First-principles data

At the DFT (r2SCAN) level, Ti2Ni9Pt (P4/mmm) shows a Ti local moment of -0.08 μB and a Pt local moment of 0.17 μB.

At the DFT (r2SCAN) level, orthorhombic Ce3O8Pu (#65) shows a Pu local moment of 3.58 μB.

At the r2SCAN+U level, triclinic BaCoLa8O26Si6 (#1) shows a Co local moment of 2.69 μB.

According to DFT (r2SCAN), monoclinic MnNi5Rh4 (#12) has a Mn local moment of 3.66 μB.

According to DFT (r2SCAN), hexagonal EuO9Si3Sn (#188) has a Eu local moment of 6.82 μB.

According to r2SCAN+rVV10, monoclinic Se4TeV (#12) has a V local moment of 1.51 μB.

At the r2SCAN+U level, monoclinic Br6KRb2U (#12) shows a U local moment of 2.78 μB.

According to DFT (r2SCAN), CrPaSe4 (C2/c) has a Cr local moment of 2.87 μB and a Pa local moment of 0.13 μB.

According to DFT (r2SCAN), orthorhombic AlFe6Zr5 (#71) has an Al local moment of -0.11 μB.

According to DFT (r2SCAN), tetragonal In4Ni15V (#123) has a V local moment of -0.10 μB.

According to DFT (r2SCAN), cubic AlTi2V (#225) has a Ti local moment of -0.18 μB, a V local moment of 1.95 μB and an Al local moment of -0.07 μB.

According to DFT (r2SCAN), tetragonal FeIrMoNi (#119) has a Mo local moment of -0.28 μB, a Fe local moment of 2.86 μB, a Ni local moment of 0.19 μB and an Ir local moment of 0.11 μB.